First-principles data

formula; space group; case; theory; remark; theoretical band gap [eV]
tetragonal NiCaGeSi2; I4mm; -; WC; -; 0.0
monoclinic CrNb2CN2; Pm; -; HISS; -; 0.0
trigonal GaCsAsH; P3m1; -; PBE0; -; 2.3
YHfB4; P6/mmm; -; HSE12; -; 0.0
β-MoSi2; P6222; +1.2% biaxial strain in the (10-10) plane; B1WC; -; 0.7
monoclinic ZnHg2Cd2Se5; Cm; (001)-plane biaxial strain: +0.75%; DFT-HSE06; -; 0.8
tetragonal BiTl4Sb3; I4/mmm; -; DFT (LDA); -; 0.0
tetragonal Pt2Mg2Ca; I4/mmm; keeping the CaMg2Au2 lattice; rMS-RPBEl; -; 0.0
tetragonal MnCu2SiSe4; I-42m; (001)-plane biaxial strain: -0.8%; DFT-PBEsol; doubtful: the gap is so narrow that the bands may be crossed or inverted; 0.1
hexagonal LaInO3 (lanthanum indate); P6_3/mmc; +2.4% (0001) biaxial strain, out-of-plane dimension fixed; DFT-r2SCAN; -; 2.5
monoclinic Ga2Li2Se3Te; C2; -; DFT-HSE06; -; 2.9
cubic Zr3MgC; Pm-3m; -; HISS+SOC; -; 0.0
ZrPdAgSn; F-43m; -; DFT-HSE06; -; 0.0
hexagonal Cu2LaMg; P6_3/mmc; -; SG4; -; 0.0
monoclinic Sb3AlN3As; Pm; -; DFT-HSE06; -; 0.0
tetragonal AgScO; P4/nmm; keeping the LuAgO lattice; DFT-HSE06; -; 0.0
trigonal Al2MoTi5C4; P-3m1; -; HISS; -; 0.0
tetragonal CuS (copper monosulfide); P4_2/mmc; -; DFT-HSE06; -; 0.0
Li3NbO4; Imm2; -; DFT-HSE06; -; 4.8
strontium carbide-II; C2/c; -; DFT-HSE06; -; 3.5
orthorhombic Al4PtCuIr2; C222; -; DFT-HSE06; -; 0.0
orthorhombic NbWS2Se2; Amm2; -; HSE03; -; 0.0
CaV2O6; C2/m; +1% uniaxial strain along [001]; DFT-PBEsol; -; 2.8
orthorhombic Al4PtRh3; Pmmm; P = 6 GPa; WC; -; 0.0